According to DFT-PBEsol, the (001) face of N5Ti4V [Immm, orthorhombic] (d_slab = 7.4 Å) has a work function Φ of 3.14 eV. According to DFT-PBE, the (001) face of IrPt4 [I4/m, tetragonal] (d_slab = 7.9 Å) has a work function Φ of 5.60 eV.